Q: What does r²SCAN+U give for orthorhombic Cu4O9P2 (space group Pnma)?
A: The average atomic basin volume of copper from Bader analysis is 10.7 Å³, the average atomic basin volume of phosphorus from Bader analysis is 2.8 Å³ and the average atomic basin volume of oxygen from Bader analysis is 13.6 Å³.

Task: estimate the r2SCAN result for orthorhombic Ag4Cl3F (space group Pmmn).
Answer: average atomic basin volume of silver from Bader analysis 20.4 Å³, average atomic basin volume of chlorine from Bader analysis 24.4 Å³ and average atomic basin volume of fluorine from Bader analysis 13.9 Å³

Task: estimate the r2SCAN result for tetragonal Ga2Ru3Ta (space group P4/mmm).
Answer: average atomic basin volume of tantalum from Bader analysis 12.2 Å³, average atomic basin volume of ruthenium from Bader analysis 16.9 Å³ and average atomic basin volume of gallium from Bader analysis 11.4 Å³

Task: estimate the r2SCAN result for hexagonal Al3CrGe2Y3 (space group P-62m).
Answer: average atomic basin volume of yttrium from Bader analysis 16.1 Å³, average atomic basin volume of chromium from Bader analysis 20.6 Å³, average atomic basin volume of aluminum from Bader analysis 16.9 Å³ and average atomic basin volume of germanium from Bader analysis 30.3 Å³

Q: What does r²SCAN+U+rVV10 give for Li2AgMnBr6 (space group P1)?
A: The average atomic basin volume of lithium from Bader analysis is 3.8 Å³, the average atomic basin volume of silver from Bader analysis is 18.1 Å³, the average atomic basin volume of manganese from Bader analysis is 11.6 Å³ and the average atomic basin volume of bromine from Bader analysis is 34.1 Å³.

Q: What does r²SCAN+rVV10 give for rhombohedral MoOSe9Ta4 (space group R3m)?
A: The average atomic basin volume of tantalum from Bader analysis is 13.6 Å³, the average atomic basin volume of molybdenum from Bader analysis is 14.1 Å³, the average atomic basin volume of oxygen from Bader analysis is 14.6 Å³ and the average atomic basin volume of selenium from Bader analysis is 25.3 Å³.

Q: What does r2SCAN give for La2Pt3P (space group Fmmm)?
A: The average atomic basin volume of lanthanum from Bader analysis is 20.5 Å³, the average atomic basin volume of platinum from Bader analysis is 24.1 Å³ and the average atomic basin volume of phosphorus from Bader analysis is 19.3 Å³.

Task: estimate the r2SCAN result for tetragonal ordered W0.5Mo0.5Cr (space group P4/mmm).
Answer: average atomic basin volume of tungsten from Bader analysis 16.8 Å³, average atomic basin volume of molybdenum from Bader analysis 15.7 Å³ and average atomic basin volume of chromium from Bader analysis 11.0 Å³

Q: What does r2SCAN give for orthorhombic Ca2F8InNa (space group Pmmm)?
A: The average atomic basin volume of sodium from Bader analysis is 8.1 Å³, the average atomic basin volume of calcium from Bader analysis is 11.4 Å³, the average atomic basin volume of indium from Bader analysis is 10.9 Å³ and the average atomic basin volume of fluorine from Bader analysis is 14.2 Å³.

Q: What does r²SCAN+rVV10 give for rhombohedral Ag2I6Pu (space group R3)?
A: The average atomic basin volume of silver from Bader analysis is 20.3 Å³, the average atomic basin volume of plutonium from Bader analysis is 20.9 Å³ and the average atomic basin volume of iodine from Bader analysis is 43.5 Å³.

Task: estimate the r2SCAN result for orthorhombic AlCuZn2 (space group Pmmn).
Answer: average atomic basin volume of copper from Bader analysis 15.1 Å³, average atomic basin volume of zinc from Bader analysis 14.5 Å³ and average atomic basin volume of aluminum from Bader analysis 10.2 Å³

Task: estimate the r2SCAN result for trigonal F9Li2Rb3Ti (space group P-3m1).
Answer: average atomic basin volume of rubidium from Bader analysis 23.4 Å³, average atomic basin volume of lithium from Bader analysis 3.4 Å³, average atomic basin volume of titanium from Bader analysis 6.4 Å³ and average atomic basin volume of fluorine from Bader analysis 15.5 Å³

Task: estimate the r2SCAN result for orthorhombic Ga5Rh6Zn (space group Cmmm).
Answer: average atomic basin volume of rhodium from Bader analysis 16.2 Å³, average atomic basin volume of zinc from Bader analysis 10.3 Å³ and average atomic basin volume of gallium from Bader analysis 10.7 Å³

Task: estimate the r2SCAN result for tetragonal AsMnNi5 (space group P4/mmm).
Answer: average atomic basin volume of manganese from Bader analysis 10.3 Å³, average atomic basin volume of nickel from Bader analysis 11.8 Å³ and average atomic basin volume of arsenic from Bader analysis 14.9 Å³

Q: What does r2SCAN give for orthorhombic HfPd2 (space group Cmcm)?
A: The average atomic basin volume of hafnium from Bader analysis is 13.0 Å³ and the average atomic basin volume of palladium from Bader analysis is 18.6 Å³.

Q: What does r2SCAN give for tetragonal OsP2RuSr (space group I-4m2)?
A: The average atomic basin volume of strontium from Bader analysis is 18.5 Å³, the average atomic basin volume of ruthenium from Bader analysis is 16.9 Å³, the average atomic basin volume of osmium from Bader analysis is 19.2 Å³ and the average atomic basin volume of phosphorus from Bader analysis is 19.1 Å³.

Q: What does r2SCAN give for monoclinic CGe2Pu2Tc2 (space group C2/m)?
A: The average atomic basin volume of plutonium from Bader analysis is 20.7 Å³, the average atomic basin volume of technetium from Bader analysis is 17.4 Å³, the average atomic basin volume of germanium from Bader analysis is 19.5 Å³ and the average atomic basin volume of carbon from Bader analysis is 11.9 Å³.

Task: estimate the r2SCAN result for BaCu2In3 (space group P6/mmm).
Answer: average atomic basin volume of barium from Bader analysis 27.5 Å³, average atomic basin volume of copper from Bader analysis 18.0 Å³ and average atomic basin volume of indium from Bader analysis 25.1 Å³

Task: estimate the r²SCAN+U result for orthorhombic FeGaMgO4 (space group Imma).
Answer: average atomic basin volume of magnesium from Bader analysis 5.3 Å³, average atomic basin volume of iron from Bader analysis 7.5 Å³, average atomic basin volume of gallium from Bader analysis 7.0 Å³ and average atomic basin volume of oxygen from Bader analysis 13.6 Å³

Task: estimate the r2SCAN result for orthorhombic HINa2O4 (space group Pmn2_1).
Answer: average atomic basin volume of sodium from Bader analysis 8.1 Å³, average atomic basin volume of hydrogen from Bader analysis 3.2 Å³, average atomic basin volume of iodine from Bader analysis 16.8 Å³ and average atomic basin volume of oxygen from Bader analysis 17.6 Å³

Q: What does r2SCAN give for CdCr2Se3S (space group Imm2)?
A: The average atomic basin volume of cadmium from Bader analysis is 21.2 Å³, the average atomic basin volume of chromium from Bader analysis is 10.7 Å³, the average atomic basin volume of selenium from Bader analysis is 28.1 Å³ and the average atomic basin volume of sulfur from Bader analysis is 25.2 Å³.

Task: estimate the r²SCAN+rVV10 result for cubic La4O (space group Pm-3m).
Answer: average atomic basin volume of lanthanum from Bader analysis 31.3 Å³ and average atomic basin volume of oxygen from Bader analysis 12.8 Å³

Q: What does r2SCAN give for cubic Au3Sb4Sc3 (space group I-43d)?
A: The average atomic basin volume of scandium from Bader analysis is 12.3 Å³, the average atomic basin volume of gold from Bader analysis is 25.5 Å³ and the average atomic basin volume of antimony from Bader analysis is 27.5 Å³.

Task: estimate the r2SCAN result for tetragonal AgFeZn6 (space group P4/mmm).
Answer: average atomic basin volume of iron from Bader analysis 13.1 Å³, average atomic basin volume of silver from Bader analysis 17.4 Å³ and average atomic basin volume of zinc from Bader analysis 13.5 Å³